Computed values

compound	symmetry	system	method	remark	result
gas-phase silylation Ir(C2H4)2Cp + SiH4 → Ir(C2H4)2(SiH3) + CpH	-	-	ωB97X-D3(BJ)	-	r(Ir–Si) for the bond formed in the first product 2.25 Å; MBO of the newly formed Ir–Si bond in product 1 1.20; Hirshfeld charge of Ir in the first product 0.16 e; d(H–C) of the new bond in the second product 1.11 Å; Mayer bond order between the newly bonded H and C atoms in the second product 0.92
aqueous cleavage of the Si-P bond of SiH2(OH)-PH2 (a cluster model of phosphorus-doped silicon) by F⁻	-	with 3 extra explicit water molecules and 1 M etchant, via an associative route	ωB97M-V/C-PCM//B3LYP-D4	this method missed its lab check	ΔG_RC relative to isolated reactants (T = 25 °C) 18.8 kJ/mol; ΔG‡(TS1) vs. separated reactants (Si–F formation, 25 °C) 36.9 kJ/mol; G_rel of the 1st intermediate (adduct, T = 25 °C, referenced to separated reactants) 21.8 kJ/mol; ΔG of TS2 vs. separated reactants (Si–P cleavage, 25 °C) 29.3 kJ/mol; ΔG(IM2) relative to isolated reactants (bond cleaved, new group on central atom, T = 25 °C) 19.1 kJ/mol; G(TS3, H transfer) − G(isolated reactants) at 25 °C 21.7 kJ/mol
gas-phase dissociation MoCl3(NMe2)⁺ → MoCl3 + NMe2⁺	-	-	ωB97M-V//ωB97X-D3(BJ)	not checked against measurements; a ground state's spin is unsure; the ion is taken intact, though it has a lower isomer	dissociation energy at 0 K 3.95 eV
IrGe4	P3121	r2SCAN structure	LAK	-	product of bulk resistivity and electron mean free path for current along a, with constant mean free path 115 ×10⁻¹⁶ Ω m²; (ρ₀λ)_c, constant mean free path 23.3 ×10⁻¹⁶ Ω m²; resistivity scaling figure of merit ρλ (constant-λ approximation, from orientation-averaged σ) 49.7 ×10⁻¹⁶ Ω m²
gas-phase dissociative electron attachment e⁻ + B(SiMe3)Cl2 → B(SiMe3)Cl⁻ + Cl	-	-	CCSD(T)//ωB97X-D3(BJ)	not checked against measurements; a ground state's spin is unsure	minimum energy thermochemically required for the reaction at 0 K 4.36 eV
gas-phase reaction SnBr → Sn + Br	-	-	PBE0-D3(BJ)	spin-orbit coupling is treated only roughly	Sn-L bond length in the reactant (L = leaving ligand, bound through Br) 2.514 Å; Σ(Wiberg-Mayer bond orders) to the leaving ligand 1.10; relaxed bond force constant k_relaxed for the bond that dissociates 167 N/m; Bader charge of the leaving ligand in the reactant -0.56 e; ΔE_elec for dissociation into unrelaxed fragments 347 kJ/mol
nitrogen substituting for oxygen in amorphous indium zinc oxide with In:Zn = 1:3	-	O site originally coordinated by three Zn at 1.98, 2.03 and 2.04 Å and one In at 2.06 Å	DD-PBE0	a learned potential made the glass; not checked against measurements, and a related check on crystals missed; one site in one model	(+/-) thermodynamic transition level below the conduction band edge 0.84 eV; (+/-) thermodynamic transition level above the valence band edge 1.80 eV
perovskite-phase BaTiO3	-	(001) film at +2% biaxial strain, space group Amm2, pseudocubic axes a ≤ b, single domain at 0 K and fixed strain	r2SCAN+rVV10 with PBEsol's Born charges and ε∞	this method missed its lab check; the cell is polar, so this may be a frozen ferroelectric's response	mean static dielectric constant ε_0 63.7; static k value in the film thickness direction 137; ε_s along a 27.1; static ε_r along b 27.1; static relative permittivity along the c axis 137
wurtzite-type AlN with indium substituted on 16.7% of the cation sites	-	(0001) film, -3% biaxial strain, one Al40In8N48 SQS, lowest-barrier unconstrained switching path found, 48 f.u.	DFT-PBEsol	not checked against measurements	polarization reversal barrier 109.1 meV per formula unit
TiN(100) (clean surface)	-	C atom (bonded to O and Mo; one of 5 alike) of intact adsorbed Mo(CO)6, surface coverage 0.86 nm⁻²	r2SCAN on r2SCAN+rVV10 geometries	-	ground-state q_Bader(C) 0.94 e; initial-state C 1s CLS range over like atoms (max − min) 0.25 eV
low-density a-InGaZnO4 (ρ = 5.24 g/cm³)	-	Ga atom (neighbours O at 1.84, 1.85, 1.89 and 1.97 Å; nearest metal In at 3.06 Å; 1.76 Å from the defect) at an O vacancy (charge +1; the missing O was bonded to 2 Ga and 1 Zn; nearest metals Ga at 1.8 Å, Ga at 1.8 Å, Zn at 2.2 Å, Ga at 3.2 Å and In at 3.4 Å)	LAK on r2SCAN geometries	a learned potential made the glass; this form is never the stable one in HSE06	integrated s spin density within the atom's PAW sphere 0.016 electrons; n_p↑ − n_p↓ within the atomic PAW sphere 0.023 electrons; d-projected spin population within the atomic PAW sphere 0.011 electrons
perovskite SrTiO3 with 2 substitutional Sc_Ti and 1 V_O in 8 formula units	-	lowest-energy configuration found, zero stress, space group Pm, pseudocubic axes a ≤ b ≤ c, single-domain response at 0 K and constant strain	DFT (LDA)	the same calculation in r2SCAN+rVV10 missed its lab check; a very soft mode makes the permittivity uncertain along one axis; the cell is polar, so this may be a frozen ferroelectric's response; its symmetry isn't settled; omits the quantum motion that keeps real SrTiO3 non-polar	mean static dielectric constant ε_0 276; ε_s along a 162; static ε_r along b 610; static relative permittivity along the c axis 61.1